{"compound": "gas-phase dissociative electron attachment e⁻ + InMe2 → InMe⁻ + CH3", "method": "B2GP-PLYP-D3(BJ)//ωB97X-D3(BJ)", "remark": "not checked against measurements", "thermochemical threshold energy at 0 K [eV]": 0.89}
{"compound": "gas-phase dissociative electron attachment e⁻ + SnH3(tBu) → SnH2(tBu)⁻ + H", "method": "ωB97M-V//ωB97X-D3(BJ)", "remark": "not checked against measurements", "thermochemical threshold energy at 0 K [eV]": 1.36}